According to r2SCAN+rVV10, Ta4CrTe4 (Pbam) has an energy of formation of -0.37 eV/atom.
At the r2SCAN+rVV10 level, C10H11N3O (Cc) shows an energy of formation of -0.06 eV/atom.
At the r2SCAN meta-GGA level, SrRhP (P21/c) shows an energy of formation of -1.11 eV/atom.
At the r2SCAN meta-GGA level, V2Nb3Si3 (P63/mcm) shows an energy of formation of -0.68 eV/atom.
At the r2SCAN meta-GGA level, SnNi2Mg6 (Immm) shows an energy of formation of -0.11 eV/atom.
At the r2SCAN+rVV10 level, RhKP (P4/nmm) shows an energy of formation of -0.70 eV/atom.
At the r2SCAN meta-GGA level, K3Er(SO4)3 (Pc) shows an energy of formation of -2.20 eV/atom.
At the r2SCAN meta-GGA level, Ti3MnLi4S8 (R-3m) shows an energy of formation of -1.53 eV/atom.